HSE06 gives Bi on Al's site in alpha-Al2O3 (R-3c) (charge -1, spin 1/2, about C3 symmetry, nucleus: Al with 6 O at 1.80 to 1.99 Å, 3.92 Å from the atom with the most spin, mean of 3 alike) a quadrupole coupling eQVzz/h of ²⁷Al of -5.22 MHz, a field-gradient asymmetry η of 0.65, a net spin on the atom (in its Voronoi cell) of 0.002 electrons and a net p spin on the atom (in its PAW sphere) of 0.001 electrons. r²SCAN on HSE06 geometries predicts that Hf on Al's site in wurtzite AlN (P63mc) (charge 0, spin 1/2, about Cs symmetry, nucleus: Al with 4 N at 1.87 to 1.90 Å, 5.27 Å from the atom with the most spin) has a quadrupole coupling eQVzz/h of ²⁷Al of 2.14 MHz and a net spin on the atom (in its Voronoi cell) of 0.008 electrons.